Simulation summary

[PBEsol on r²SCAN+rVV10 geometries] self-supporting (112)-cut sheet of tetragonal anatase (I41/amd) TiO2 made up of 2 layers of cations, unpassivated (remark: not checked against measurements; these methods wrongly put other TiO2 phases below rutile): energy of the crystal that it was cut from relative to the bulk rutile (P42/mnm) phase = -63.4 meV per cation